DFT results

| Formula | Symmetry | Method | Result | measured |
|---|---|---|---|---|
| cubic perovskite KNbO3 | - | PBE | modulus of elasticity in shear (isotropic) 114 GPa; isotropic Young's modulus 281 GPa; Poisson's ratio (polycrystalline average) 0.234; C11 380 GPa; C12 73.5 GPa; C13 73.5 GPa | C11 = 255 GPa (cubic perovskite), C12 = 80 GPa (cubic, high-temperature cubic phase) |
| K2EuGeSe5 | P21/c | optB88-vdW | spin moment of europium 6.73 μ_B | - |